Computed values

NiCaSi2 (Cmcm, orthorhombic) by GGA-PBEsol => density of states within about 0.4 eV of the Fermi level 0.333 states/eV per atom
BaPd2GeAs (I4/mmm) by HSE06 => density of states within about 0.4 eV of the Fermi level 0.326 states/eV per atom